amorphous In-Zn-O with In:Zn = 5:1, O atom (neighbours In at 2.01 Å (which has 5 O), In at 2.02 Å (6 O), In at 2.08 Å (6 O); 2.73 Å from the defect) at interstitial H (charge -1; as H on metal; nearest metals In at 1.9 Å, In at 1.9 Å, In at 3.1 Å, In at 3.3 Å and Zn at 3.4 Å) by HSE06 on r²SCAN geometries (remark: such values missed their lab check; a learned potential made the glass; usually not the lowest form at this charge) -> ¹⁷O quadrupole coupling constant (C_Q) 5.10 MHz, asymmetry parameter η of the electric field gradient tensor 0.10
the reaction Ir(EtCp)(chd)* → Ir(cyclo[C(CHCH3)CHCHCHCH])(chd)* + H* on Ir(211) precovered with 5.5 H per nm², 1.82 nm² cell, chd: 1,3-cyclohexadiene by r²SCAN+rVV10//rev-vdW-DF2 (remark: the same calculation in rev-vdW-DF2 missed its lab check on clean surfaces' barriers; an adsorbate's ring lies on the surface, and has nearly left its metal) -> forward activation barrier from the adsorbed reactant 0.68 eV
amorphous SiO2 of ordinary density, built by bond switching, one NO molecule, at one cell's bottleneck, in a ring of 7 Si and 7 O atoms, centred 2.33 Å from the nearest atom of the undisturbed glass, closest contact N to O 2.56 Å by rev-vdW-DF2 on r²SCAN+rVV10 geometries (remark: not checked against measurements; the glass is a bond-switching model; the search can miss sites where the gas takes an electron or reacts) -> percolation barrier for permeation through the glass, measured from the free gas 0.53 eV, migration barrier from the lowest-energy site to the highest saddle point on the most favorable path through the glass 0.79 eV
aqueous oxidation of the Si-As bond of SiH2(OH)-AsH2 (a cluster model of arsenic-doped silicon) by ClO⁻, 3 extra explicit waters, c(etchant) = 1 mol/L, oxidation in one step by PBE0-D3(BJ)/SMD//B3LYP-D4 (remark: this method missed its lab check; only the oxidant's O transfer was searched, and its Cl transfer may be much faster) -> maximum Gibbs energy rise from the reactants or any minimum to a later transition state at 25 °C 38.6 kJ/mol, log10 of the reaction rate per bond in 1/s from the Eyring equation at 25 °C with 1 M etchant 6.0
non-crystalline In–Ga–Zn oxide with [In]:[Ga]:[Zn] = 1:4:1, O atom (bonded to 1 In and 3 Ga; 3.71 Å from the defect) at interstitial H (charge +1; as a hydroxyl; nearest metals Ga at 2.3 Å, Zn at 2.3 Å, Ga at 2.4 Å, Ga at 2.5 Å and In at 2.8 Å) by LAK on r²SCAN geometries (remark: such values missed their lab check; a learned potential made the glass) -> ¹⁷O quadrupole coupling constant (C_Q) 1.43 MHz
bare InP(111)A-(2×2), reaction Zn(CH3)2(g) → ZnCH3* + CH3* (dissociative adsorption; ZnCH3 goes to the P atom and CH3 to the In atom) at two bonded surface atoms (bare In and bare P), periodic surface cell, 1.80 nm² by RPBE//r²SCAN+rVV10 (remark: not checked against measurements) -> E_ads before reaction (negative = bound) 0.24 eV, energy of the product relative to the separated reactants -0.88 eV
2H-WSe2 [No. 194], N_Se center, 2H polytype, at the measured lattice, charge 0, C3v symmetry, local vibrational mode: the 3rd highest of 3, mostly of atoms other than the defect's N, in a phonon gap by DFT-HSE06 (remark: its lab check passed, but had no case like this) -> harmonic vibrational frequency 162 cm-1
bixbyite In2O3, Sn_In-V_In pair, In sites: CN = 6 to O, d_avg = 2.18 Å, and CN = 6 to O, d_avg = 2.19 Å, M = 1 μB (q = -1), 0 μB (q = -2), metastable at q = -2 by r²SCAN + one-dimensional multiphonon theory with HSE06 coupling (remark: one charge is never the lowest (negative U); such values missed their lab check badly, and real capture can be far faster) -> electron trapping cross-section at 300 K, direct multiphonon mechanism, trap charge -1 before capture 3.4e-17 cm²
bare Co(0001), ordered monolayer of the phosphonic acid C10H6F17O3P (R-PO(OH)2 → RPO3* + H2, R = 1H,1H,2H,2H-perfluorodecyl), 2.72 molecules per nm², 1 per cell by BEEF-vdW on rev-vdW-DF2 geometries (remark: not checked against measurements; uncertain by about 0.2 μB) -> spin moment of the ferromagnetic slab after coating minus that before 0.2 μB per molecule
non-crystalline In–Ga–Zn oxide with [In]:[Ga]:[Zn] = 4:1:1, O atom (bonded to 2 In, 1 Ga and 1 Zn at 1.87 to 2.15 Å), pristine structure from quench run 5 by DFT-r2SCAN (remark: such values missed their lab check; a learned potential made the glass) -> ¹⁷O quadrupole coupling constant (C_Q) 3.25 MHz, asymmetry parameter η of the electric field gradient tensor 0.41
AlFI(ads) → AlF(ads) + I(ads) on Al-terminated D023-ZrAl3(110) by optB88-vdW//rev-vdW-DF2 (remark: the same calculation in rev-vdW-DF2 missed its lab check) -> forward activation barrier from the adsorbed reactant 0.18 eV
bare (0001) face of beta-Si3N4, C atom (bonded to 3 H and C; C-C 1.52 Å) of intact adsorbed Ru(EtCp)2, adsorbed at an areal density of 0.67/nm² by PBEsol ΔSCF on r²SCAN+rVV10 geometries (remark: not checked against measurements; the surface is metastable, as it has a lower form; partly dissociated, with a bond stretched by over 18%) -> core-level C 1s binding-energy shift (relative to C bonded to 3 H and C in gaseous Ru(EtCp)2) 1.21 eV
Ni at the Σ3 (111)[1-10] symmetric tilt grain boundary (coherent twin) in fcc Al, substituting for Al, 2.89 solute atoms per nm² by LAK + Landauer transport (remark: the same calculation in r2SCAN missed its lab check on pure metals' clean boundaries; the solute hardly binds there; the solute's site lies off the boundary plane; may not be converged) -> ΔRA relative to the clean boundary 0.082 fΩ m², specific resistance (resistance × area) 0.217 fΩ m², mean electron reflection probability 22.9 %, G/A (Landauer) 1.057 ×10¹⁵ S/m²
Nb_5 cluster on the bare TiN(111) surface with Ti as the outermost layer, best structure from the search, no reaction with the substrate by r²SCAN+rVV10 (remark: this method missed its lab check; the slab's magnetism may be an artefact) -> excess energy per atom relative to the bulk metal 0.75 eV, cohesive energy per atom of the adsorbed cluster, including its bonding to the surface, vs. free atoms (positive = bound) 6.01 eV, fragmentation energy into adsorbed clusters of 3 and 2 atoms 0.99 eV
aqueous cleavage of the Si-H bond of Si-H at a corner of a ten-atom cage cut from silicon and capped with H, as on a (111) face (a cluster model of silicon) by HF2⁻ with NH4⁺, with 3 extra waters treated explicitly, 1 mol L⁻¹ preassembled etchant, direct pathway involving no adduct by ωB97M-V/SMD//B3LYP-D4 (remark: this method missed its lab check) -> ΔG‡ component at 25 °C from the electronic energy in vacuum 74.9 kJ/mol, continuum solvation term of the activation Gibbs energy ΔG‡ at 25 °C 4.4 kJ/mol, contribution of the zero-point energy change to the free energy of activation at 25 °C -4.5 kJ/mol, thermal enthalpy term in the activation free energy at 25 °C 3.6 kJ/mol, entropic contribution (−TΔS‡) to the Gibbs free energy of activation at 25 °C 46.7 kJ/mol
the reaction SiH3Cl* → SiH3* + Cl* on Si-terminated TaSi2(10-12) precovered with 7.9 Br per nm², 1.53 nm² cell by harmonic transition-state theory on RPBE//rev-vdW-DF2 (remark: the layer has a lower arrangement that the search missed; the surface itself rearranges; the layer rearranges into a higher form than its reference, and a lower one may exist; may include a further rebuilding of the surface) -> base-10 logarithm of the reaction probability per incident gas molecule at 300 °C, if not blocked by the layer -30.5
monoclinic ZrO2 [P21/c], Cl on O's site next to Ge on Zr's site, in its lowest form at each charge by DFT-r2SCAN (remark: not checked against measurements) -> minimum eigenvalue of the elastic dipole tensor P(q = -1), electron chemical potential at the VBM (positive for a defect that expands the host) 5.5 eV, middle eigenvalue of the elastic dipole tensor, charge state -1, EF at the valence band maximum (positive for lattice expansion) 14.5 eV, highest elastic dipole principal value for the defect with charge -1, Fermi level at the top of the valence band (expansion positive) 24.5 eV
non-crystalline In–Ga–Zn oxide with [In]:[Ga]:[Zn] = 1:2:1, O atom (bonded to 3 Ga; 2.97 Å from the defect) at interstitial H (charge +1; as a hydroxyl; nearest metals Zn at 2.2 Å, Zn at 2.6 Å, Ga at 2.7 Å, Ga at 2.8 Å and In at 2.9 Å) by DFT-r2SCAN (remark: such values missed their lab check; a learned potential made the glass; the sign means little, as η is near 1) -> ¹⁷O quadrupole coupling constant (C_Q) 5.50 MHz, asymmetry parameter η of the electric field gradient tensor 0.93
NiSi [No. 62], arsenic–carbon pair, where arsenic replaces silicon and carbon is displaced from the center of a vacant nickel site,, MnP-type, supercell with 96 lattice sites by RPBE on rescaled r²SCAN geometries (remark: not checked against measurements; may include binding to the vacancy beside C; the interaction reaches far, so further shells and periodic images may matter) -> binding energy (most stable structure identified, positive for attraction and negative for repulsion) 0.237 eV
the reaction Ru(cymene)(chd)* → Ru(cyclo[C(CH(CH2)(CH3))CHCHC(CH3)CHCH])(chd)* + H* on Ru(10-15) precovered with 5.9 NH per nm², 1.69 nm² cell, chd: 1,3-cyclohexadiene, cymene: p-cymene by optB88-vdW//rev-vdW-DF2 (remark: the same calculation in rev-vdW-DF2 missed its lab check on clean surfaces' barriers; the layer rearranges into a higher form than its reference, and a lower one may exist; the search may have missed a lower arrangement of the layer; a lower path, on which other bonds change too, may exist) -> transition-state energy relative to the gas-phase reactant -1.23 eV, ΔΔE_TS (covered − clean, each vs. gas phase) 3.48 eV
B2H6 on the chlorinated rutile TiO2(110) surface carrying 2.6 terminal and 2.6 bridging Cl atoms per nm², intact molecule, surface coverage 0.87 nm^-2 by HSE06-D3//r²SCAN+rVV10 (remark: not checked against measurements; depends on the slab's thickness; at best metastable, as a reacted form is lower in r2SCAN+rVV10) -> adsorption energy E_ads (negative = exothermic) -0.73 eV
Al(N(CH3)2) adsorbed on Al/Rh-terminated RhAl(110) precovered with 15.8 Al per nm², cell cross-section 1.01 nm^2 by rev-vdW-DF2 (remark: the surface itself rearranges) -> Bader net charge Q_ads -0.33 e, change in work function due to adsorption -0.68 eV, highest adsorbate normal-mode frequency (harmonic approximation) 2991 cm-1
amorphous In-Ga-O with In:Ga = 1:1, O atom (neighbours Ga at 1.94 Å (which has 4 O), Ga at 1.95 Å (4 O), Ga at 2.17 Å (5 O), In at 2.25 Å (5 O)), undefected host, quenched structure no. 8, broadening width 1 eV, energies corrected to reproduce the experimental peak in ZnO by r²SCAN with a full core hole (remark: not checked against measurements; a learned potential made the glass) -> O K-edge XANES peak height (absolute cross section, peak 1 of 2) 1.59 Mb, σ_abs at O K-edge peak 2 of 2 0.85 Mb
gaseous SiF2(OiPr), name: difluoro(isopropoxo)silicon by G0W0@ωB97X-D3(BJ)//ωB97X-D3(BJ) (remark: not checked against measurements) -> binding energy of occupied level 19, counted from the highest, with levels of like energy grouped 20.4 eV, binding energy of occupied level 20, counted from the highest, with levels of like energy grouped 20.4 eV, binding energy of occupied level 21, counted from the highest, with levels of like energy grouped 23.0 eV, binding energy of occupied level 22, counted from the highest, with levels of like energy grouped 25.3 eV, binding energy of occupied level 23, counted from the highest, with levels of like energy grouped 31.7 eV, binding energy of occupied level 24, counted from the highest, with levels of like energy grouped 37.3 eV
non-crystalline In–Ga–Zn oxide with [In]:[Ga]:[Zn] = 3:1:1, O atom (bonded to 2 In and 1 Zn; 2.83 Å from the defect) at interstitial H (charge +1; as a hydroxyl; nearest metals In at 2.5 Å, Ga at 2.6 Å, Zn at 2.6 Å, In at 2.6 Å and In at 2.7 Å) by LAK on r²SCAN geometries (remark: such values missed their lab check; a learned potential made the glass) -> ¹⁷O quadrupole coupling constant (C_Q) 3.78 MHz
Ti5Si3 [No. 193], He_i center, in a 1 bar helium atmosphere, barring compound formation by DFT-r2SCAN (remark: not checked against measurements) -> log10 of the equilibrium concentration of dissolved He in atoms per host atom at 100 °C -38.0, log10 of the equilibrium concentration of dissolved He in atoms per host atom at 400 °C -24.2, log10 of the equilibrium concentration of dissolved He in atoms per host atom at 800 °C -17.7
amorphous Ga-Zn-O with Ga:Zn = 1:1, O atom (bonded to 1 Ga and 2 Zn; 2.80 Å from the defect) at an O vacancy holding one H (charge +1; as H on metal; the missing O was bonded to 1 Ga and 3 Zn; nearest metals Ga at 1.9 Å, Zn at 2.1 Å, Zn at 2.7 Å, Ga at 2.8 Å and Zn at 3.1 Å) by LAK on r²SCAN geometries (remark: such values missed their lab check; a learned potential made the glass) -> ¹⁷O quadrupole coupling constant (C_Q) 5.17 MHz
beta-Ga2O3 [C2/m], Mg on Ga's site next to N on O's site, charge +3, at a 6-fold site of Ga and a 3-fold site of O, C1 symmetry, local vibrational mode: the 2nd highest of 2, an asymmetric O-N-O stretch by RPBE at r²SCAN's lattice (remark: its lab check passed, but had no case like this) -> harmonic vibrational frequency 936 cm-1
TiAl3 [I4/mmm], interstitial I, I takes a site of Al and pushes that atom out, under 1 bar each of HI and H2, if no compound forms by PBEsol on rescaled r²SCAN geometries (remark: not checked against measurements; the lowest interstitial has a host atom off its site, which may take a high barrier to reach; a lower, broken-up form of the interstitial isn't counted) -> log10 of the equilibrium concentration of dissolved I in atoms per host atom at 100 °C -68.3, log10 of the equilibrium concentration of dissolved I in atoms per host atom at 400 °C -40.2, log10 of the equilibrium concentration of dissolved I in atoms per host atom at 800 °C -27.1
gaseous TaCl3(NMe2), name: trichloro(dimethylamido)tantalum by G0W0@ωB97X-D3(BJ)//ωB97X-D3(BJ) (remark: not checked against measurements) -> binding energy of occupied level 7, counted from the highest, with levels of like energy grouped 12.4 eV, binding energy of occupied level 8, counted from the highest, with levels of like energy grouped 12.7 eV, binding energy of occupied level 9, counted from the highest, with levels of like energy grouped 12.9 eV, binding energy of occupied level 10, counted from the highest, with levels of like energy grouped 13.0 eV, binding energy of occupied level 11, counted from the highest, with levels of like energy grouped 13.1 eV, binding energy of occupied level 12, counted from the highest, with levels of like energy grouped 13.6 eV
HfF4(100) with one added HfF4 unit, reaction Hf* + F* + CH3OH(g) → Hf(OCH3)* + HF(g) at the added Hf atom (originally bonded to 6 F), 1.52 nm² cell by RPBE//r²SCAN+rVV10 (remark: not checked against measurements) -> ligand-uptake reaction energy 0.85 eV
phosphosilicate glass (P/Si molar ratio 0.125, simulated as Si32P4O74), reaction P=O + HCl → P(Cl)-OH of one molecule with one P=O bond, at the bond with the lowest TS energy found by r²SCAN+rVV10 (remark: barely checked against measurements; the glass is a bond-switching model; probably about 0.2 eV too low, to judge by coupled cluster on molecules) -> activation energy Ea from the lowest-energy pre-reaction state at the bond 1.10 eV